Simulation summary

amorphous HfO2 with 6.7 F per nm², tricarbonyl(trimethylenemethane)ruthenium adsorbed on a full inhibitor layer of aniline (bound by aniline → aniline*; 3.3 per nm²), less one molecule per cell,, 1.19 nm² cell
functional: optB88-vdW//r2SCAN+rVV10
remark: not checked against measurements; one patch of a glass that a learned potential made; the slab has a lower form
molecular ΔE_ads (negative for binding): -0.96 eV

clean (100)-oriented TiN surface, reaction [C4H9S]* + Y(MeCp)3 → MeCp* + [C4H9S]Y(MeCp)2 (Y(MeCp)3 = tris(methylcyclopentadienyl)yttrium) at a full inhibitor layer of butanethiol (bound by BuSH → C4H9S* + ½ H2; 5.6 per nm²), 1.78 nm² supercell
functional: rev-vdW-DF2//r2SCAN+rVV10
remark: not checked against measurements; an inhibitor lifts off the surface, over an unknown barrier; from a constrained structure, not a true saddle; the reference layer relaxed to a lower form
apparent activation energy relative to the separated reactants: 4.84 eV

amorphous SiO₂ with 4.1 OH/nm², reaction O-[C3H9Si]* + Cu(dmap)2 → O-Cu(dmap)* + [C3H9Si]dmap (Cu(dmap)2 = bis(1-dimethylamino-2-propoxo)copper) at a full inhibitor layer of (dimethylamino)trimethylsilane (bound by SiMe3(NMe2) + H* → SiC3H9* + C2H7N; 2.8 per nm²), 1.45 nm² supercell
functional: HSE06-D3(BJ)//r2SCAN+rVV10
remark: not checked against measurements; an unconfirmed saddle; one patch of a glass that a learned potential made; the slab has a lower form
apparent activation energy relative to the separated reactants: 1.75 eV

clean W(110) surface, reaction MoCl5 → MoCl4* + Cl* at a full inhibitor layer of imidazole (bound by imidazole → C3H3N2* + ½ H2; 6.1 per nm²), less one molecule per cell,, 1.48 nm² supercell
functional: rev-vdW-DF2//r2SCAN+rVV10
remark: not checked against measurements; the inhibitors move aside, over an unknown barrier
ΔE_rxn (separated reactants → adsorbed products): -3.05 eV

bare Ru(0001), reaction HfCp2Me2 → Hf(C5H5)Me2* + C5H5* (HfCp2Me2 = bis(cyclopentadienyl)dimethylhafnium) at a full inhibitor layer of bis(dimethylamino)dimethylsilane (bound by SiMe2(NMe2)2 → SiC6H17N2* + ½ H2; 1.9 per nm²), less one molecule per cell,, 1.57 nm² cell
functional: r2SCAN+rVV10
remark: an unconfirmed saddle
partial charge of the reacting Ru atom at the transition state from Bader analysis: 0.04 e
partial charge of the reacting Hf atom at the transition state from Bader analysis: 1.91 e